DFT results

formula & symmetry & functional & result \\
\hline
ThMn2AlSi2 & Cmmm & r2SCAN & net magnetic moment 0.0 μB per atom \\
ScZrBe2C2 & P-6m2 & r2SCAN & density 4.78 g/cm³; energy above competing phases 22 meV/atom; cohesive energy 6.03 eV/atom; states at Fermi level 0.28 per eV per atom \\
ThTe$_{2}$I$_{2}$ & No. 12 & vdW-DF3-opt2 & formation energy -1.0 eV per atom \\
Li$_{2}$PdCl$_{6}$ & No. 162 & r2SCAN+rVV10 & volume 20 Å³ per atom \\